Calculated properties

Crystal; Case; Functional; Remark; Result
monoclinic HfO₂(1̄11) hydroxylated to 2.3 bridged and 2.3 terminal OH groups/nm²; "Si atom (in SiH3; bonded to 3 H, and to 2 O of the surface) of the adsorbed product of the step O-H* + SiH3(NSi2H6) → O-SiH3* + disilazane, surface coverage 0.76 nm⁻²"; PBEsol ΔSCF on r2SCAN+rVV10 geometries; "not checked against measurements; the product may have lower forms"; Si 2p3/2 XPS chemical shift vs. the Si atom bonded to 3 H and N in the free SiH₃(NSi₂H₆) molecule -1.00 eV
gaseous PtBr2; name: platinum dibromide; binary-encounter-Bethe (BEB) theory on G0W0 levels//ωB97X-D3(BJ); not checked against measurements; "maximum total EI cross section 14.7 Å²; energy of the electron-impact ionisation cross-section maximum 66 eV"
non-crystalline In-Ga oxide of metal composition In:Ga = 3:1; "In atom (bonded to 5 O; 2.68 Å from the defect) at interstitial H (charge +1; as a hydroxyl; nearest metals In at 2.7 Å, In at 2.7 Å, In at 2.8 Å, In at 2.9 Å and In at 3.0 Å)"; r²SCAN; "not checked against measurements; a learned potential made the glass; includes a lasting rearrangement of the glass; without the cell's charged background, about 0.2 eV higher per unit of positive charge; with the core hole its sign may differ"; "In 1s BE shift (initial state only) vs. mean In BE of the defect-free film 0.12 eV; ΔEB(In 1s, initial state) with respect to the same site in the defect-free cell 0.17 eV"
V_Si + 2 H near the Si₂N₂O/Si(001) interface; d_int = 3.5 Å (in Si, from interface #1); r²SCAN; "one site in one model; shallow levels aren't counted; includes a wider rearrangement of the stack; a broken-symmetry spin state"; "most stable defect charge state with the Fermi energy at the top of the silicon valence band 1 e; thermodynamically stable charge state for EF at the Si CBM 0.00 e"
HCOO adsorbed on Ru(101̄5) with an O precoverage of 8.9 nm⁻²; slab cell with a surface area of 1.35 nm²; r2SCAN+rVV10//rev-vdW-DF2; "the same calculation in rev-vdW-DF2 missed its lab check on clean surfaces; the search may have missed a lower arrangement of the layer"; "ΔE_form with H₂O, CH₄ and H₂ gases as the energy reference 1.00 eV; ΔΔE_ads vs. clean surface (positive = weaker binding) 0.91 eV"
CH₃CH₂I adsorbed on Mo(110) with an F precoverage of 10.7 nm⁻²; slab cell with a surface area of 1.12 nm²; r2SCAN+rVV10//rev-vdW-DF2; "the same calculation in rev-vdW-DF2 missed its lab check on clean surfaces; the layer has a lower arrangement that the search missed"; "adsorption energy, with more negative values meaning stronger binding -1.12 eV; ΔΔE_ads vs. clean surface (positive = weaker binding) 0.43 eV"
bare monoclinic ZrO2(001); ordered monolayer of the thiol C18H38S (R-SH → RS* + H*, R = octadecyl, H* on a surface anion), 3.73 molecules per nm², 1 per cell; BEEF-vdW on rev-vdW-DF2 geometries; "this kind of calculation missed its lab check; such changes were mostly too negative; the surface may rebuild to a lower form"; coating-induced vacuum level shift without band bending -1.00 eV
the aqueous cleavage of the Ge-O bond of GeH3-OH by F⁻; 3 further explicit waters, etchant at 1 mol/L, associative path; PBE0-D3(BJ)/SMD//B3LYP-D4; "this method missed its lab check; rough, as its top isn't a saddle"; log10 of the Eyring rate constant per bond (s⁻¹) at 25 °C and 1 M etchant -2.1